First-principles data

formula, case, method, remark, result
C2H6 adsorbed on low-cristobalite SiO2(101) with a surface Si–CH3 density of 4.9 nm⁻², "not dissociated, surface concentration 0.61E14 cm-2", rev-vdW-DF2//r2SCAN+rVV10, not checked against measurements, ΔE_ads (negative means binding) -0.19 eV
non-crystalline InGaZnO4, "Ga atom (bonded to 4 O; 3.65 Å from the defect) at an O vacancy holding one H (charge +1; as H on metal; the missing O was bonded to 1 In, 1 Ga and 2 Zn; nearest metals Ga at 1.9 Å, In at 2.3 Å, Zn at 2.6 Å, Zn at 3.1 Å and In at 3.6 Å)", r2SCAN, "not checked against measurements; a learned potential made the glass; includes a lasting rearrangement of the glass; without the cell's charged background, about 0.2 eV higher per unit of positive charge; with the core hole its sign may differ", "ΔE_B(Ga 1s, initial state) with respect to the pristine-film Ga average 0.01 eV; initial-state Ga 1s core-level binding energy shift relative to the same atom in the defect-free structure 0.03 eV"